Simulation summary

Compound; Space group; System; Functional; Remark; Cell volume per atom [Å³ per atom]
Cd2MgSe2Te; Imm2; -; HSE; -; 30.3
IrIn2Sn2; Aea2; 1 + 1 superlattice; r²SCAN; doubtful; 24.3